First-principles data

Formula; Space group; Method; Result
monoclinic CsHB2P2O9; P21/c; DFT-r2SCAN; "number of electrons in occupied 3p states per P atom 1.1; barycentre of the filled part of the P 3p band referenced to the valence band edge Ev -5.77 eV; number of electrons in occupied 2p states per O atom 5.0; barycentre of the filled part of the O 2p band referenced to the valence band edge Ev -3.18 eV"
LaHgSi; Cmcm; DFT-r2SCAN; "number of electrons in occupied 3p states per Si atom 2.8; band center ε_3p − EF of occupied Si states -3.28 eV"
orthorhombic Ru2MnTa3; Cmmm; DFT-r2SCAN; "number of electrons in occupied 5d states per Ta atom 3.9; band center ε_5d − EF of occupied Ta states -3.44 eV; number of electrons in occupied 3d states per Mn atom 6.0; band center ε_3d − EF of occupied Mn states -2.09 eV; number of electrons in occupied 4d states per Ru atom 7.3; band center ε_4d − EF of occupied Ru states -3.72 eV"
monoclinic C14H16Cl2N4O4; C2/c; r²SCAN+rVV10; "number of electrons in occupied 2p states per N atom 3.5; barycentre of the filled part of the N 2p band referenced to the valence band edge Ev -6.10 eV; number of electrons in occupied 3p states per Cl atom 5.7; barycentre of the filled part of the Cl 3p band referenced to the valence band edge Ev -0.64 eV"
triclinic C14H24AuKN2O6S2; P-1; r²SCAN+rVV10; "number of electrons in occupied 3p states per K atom 6.0; barycentre of the filled part of the K 3p band referenced to the valence band edge Ev -11.35 eV; number of electrons in occupied 5d states per Au atom 9.6; barycentre of the filled part of the Au 5d band referenced to the valence band edge Ev -2.47 eV; number of electrons in occupied 2p states per C atom 2.7; barycentre of the filled part of the C 2p band referenced to the valence band edge Ev -5.34 eV"
triclinic TiPuF6; P-1; r²SCAN+U; "number of electrons in occupied 2p states per F atom 5.5; barycentre of the filled part of the F 2p band referenced to the valence band edge Ev -5.77 eV"
hexagonal In12Ag7Ca2; P-6; DFT-r2SCAN; "number of electrons in occupied 4d states per Ag atom 9.8; band center ε_4d − EF of occupied Ag states -5.39 eV; number of electrons in occupied 5s states per In atom 1.3; band center ε_5s − EF of occupied In states -5.37 eV; number of electrons in occupied 5p states per In atom 2.2; band center ε_5p − EF of occupied In states -3.19 eV"
orthorhombic GaIr6Cr5; Immm; DFT-r2SCAN; "number of electrons in occupied 4p states per Ga atom 2.5; band center ε_4p − EF of occupied Ga states -4.35 eV"
Rb2AgFeCl6; Fm-3m; r²SCAN+U+rVV10; "number of electrons in occupied 3p states per Cl atom 5.6; barycentre of the filled part of the Cl 3p band referenced to the valence band edge Ev -2.73 eV"
Li2Sc2IrPdSn2; P-4m2; DFT-r2SCAN; "number of electrons in occupied 5s states per Sn atom 1.4; band center ε_5s − EF of occupied Sn states -7.97 eV; number of electrons in occupied 5p states per Sn atom 3.4; band center ε_5p − EF of occupied Sn states -2.82 eV"
tetragonal Au2ZrSc; P4/mmm; DFT-r2SCAN; "number of electrons in occupied 3d states per Sc atom 1.8; band center ε_3d − EF of occupied Sc states -2.44 eV; number of electrons in occupied 4d states per Zr atom 3.1; band center ε_4d − EF of occupied Zr states -2.40 eV; number of electrons in occupied 5d states per Au atom 9.6; band center ε_5d − EF of occupied Au states -5.28 eV"
Ba6MgZn2; Immm; DFT-r2SCAN; "number of electrons in occupied 5p states per Ba atom 6.0; band center ε_5p − EF of occupied Ba states -14.54 eV; number of electrons in occupied 3d states per Zn atom 10; band center ε_3d − EF of occupied Zn states -7.24 eV"